Calculated properties

compound & functional & remark & barrier height for holes going from the film to the substrate [eV] & barrier height for electrons going from the substrate to the film [eV] \\
\hline
TbNiSb(100) with a Ba4Ta2O9(10-12) overlayer & r2SCAN+rVV10 with HSE06 band edges & 4f levels left out & -3.47 & 1.69 \\
Pm-3m SrTiO3(110) on Pnnm RuSb2(110) & r2SCAN+rVV10 with HSE06 band edges & - & -2.62 & 0.19 \\
Ga2AsP(100) [zincblende (110)] with a SiGe(110) overlayer & r2SCAN+rVV10 & not checked against measurements & 0.45 & -0.25 \\
ZnSnP2(100) with a BeTe(100) overlayer, fit 2 & HSE06 & not checked against measurements & -0.22 & 0.43 \\